When the reaction O-H* + Hf(NMe2)4 → O-Hf(NMe2)3* + HNMe2 (Hf(NMe2)4 = tetrakis(dimethylamido)hafnium) at a full inhibitor layer of acetylacetone (enol) (bound by Hacac + OH* → C5H7O2* + H2O; 3.3 per nm²), less one molecule per cell, on a-HfO2 slab with 6.7 surface OH per nm² (1.19 nm² supercell) is calculated with r2SCAN+rVV10 (remark: a surface atom is drawn up, over an unknown barrier; an unconfirmed saddle; one patch of a glass that a learned potential made), the transition-state H–N distance (reacting atoms) is 1.40 Å, the transition-state Hf–O distance (reacting atoms) is 2.22 Å, the transition-state O–H distance (reacting atoms) is 1.14 Å and the transition-state Hf–N distance (reacting atoms) is 2.24 Å.